Calculated properties

crystal	symmetry	method	result
Al₂GaTe₃	C2/m, no. 12	r2SCAN+rVV10	nearest neighbours (Ga–Al) 2.47 Å; nearest neighbours (Al–Al) 2.55 Å; nearest neighbours (Al–Te) 2.65 Å
Fe₃S	I-4, no. 82	r2SCAN	nearest neighbours (Fe–S) 2.31 Å